Compound; Case; Theory; Remark; Energy of the transition state with respect to the neutral site plus free H2O [eV]
regular Si-O bond near the interface of orthorhombic Hf0.5Zr0.5O2(100) on amorphous SiO2; 0.6 Å into the amorphous SiO2 from interface 1, total charge 0, reaction: among the atoms of Si-O + H2O, a step that breaks Hf-O, Hf-O and O-H and forms Hf-O and O-H; HISS; "one path at one site in one model; a more direct path may be much lower; not checked against measurements"; 0.99
regular Si-O bond near the interface of SiO2 on Si(001); 0.7 Å into the amorphous SiO2 from interface 1, total charge 0, reaction: among the atoms of Si-O + H2O, a step that breaks O-H and forms Si-O and O-H; HISS; "one path at one site in one model; a more direct path may be much lower; not checked against measurements"; 1.57